{"formula": "Zn2Pt9Sb", "sg": "No. 123", "case": "S interstitial", "xc": "DFT-r2SCAN", "relaxation volume Ω_rel of an interstitial sulfur atom [Å3]": 24.4, "change in total magnetic moment of the cell on adding one S atom [μ_B]": 0.00}
{"formula": "La3PbSn6", "sg": "Cmmm", "case": "interstitial S", "xc": "DFT-r2SCAN", "relaxation volume Ω_rel of an interstitial sulfur atom [Å3]": 20.9, "change in total magnetic moment of the cell on adding one S atom [μ_B]": 0.00}
{"formula": "IrScO4", "sg": "No. 14", "case": "S interstitial", "xc": "DFT-r2SCAN", "relaxation volume Ω_rel of an interstitial sulfur atom [Å3]": 14.3, "change in total magnetic moment of the cell on adding one S atom [μ_B]": 0.00}
{"formula": "thortveitite-type scandium pyrogermanate", "case": "S interstitial", "xc": "DFT-r2SCAN", "relaxation volume Ω_rel of an interstitial sulfur atom [Å3]": 8.3, "change in total magnetic moment of the cell on adding one S atom [μ_B]": 0.00}
{"formula": "Zr8CO3", "sg": "No. 12", "case": "S interstitial", "xc": "DFT-r2SCAN", "relaxation volume Ω_rel of an interstitial sulfur atom [Å3]": 17.2, "change in total magnetic moment of the cell on adding one S atom [μ_B]": 0.00}
{"formula": "YSi3", "sg": "No. 139", "case": "S interstitial", "xc": "DFT-r2SCAN", "relaxation volume Ω_rel of an interstitial sulfur atom [Å3]": 25.0, "change in total magnetic moment of the cell on adding one S atom [μ_B]": 0.00}
{"formula": "Cu13Ge2", "sg": "P-1", "case": "interstitial S", "xc": "DFT-r2SCAN", "relaxation volume Ω_rel of an interstitial sulfur atom [Å3]": 24.0, "change in total magnetic moment of the cell on adding one S atom [μ_B]": 0.00}
{"formula": "Sn2GaPd9", "sg": "No. 107", "case": "S interstitial", "xc": "DFT-r2SCAN", "relaxation volume Ω_rel of an interstitial sulfur atom [Å3]": 27.2, "change in total magnetic moment of the cell on adding one S atom [μ_B]": 0.00}
{"formula": "monoclinic Dy2O3", "sg": "C2/m", "case": "interstitial S", "xc": "DFT-r2SCAN", "remark": "4f moments left out", "relaxation volume Ω_rel of an interstitial sulfur atom [Å3]": 21.7, "change in total magnetic moment of the cell on adding one S atom [μ_B]": 0.00}
{"formula": "Co2FeB", "sg": "No. 62", "case": "S interstitial", "xc": "DFT-r2SCAN", "remark": "with one B atom pushed out of its site", "relaxation volume Ω_rel of an interstitial sulfur atom [Å3]": 13.4}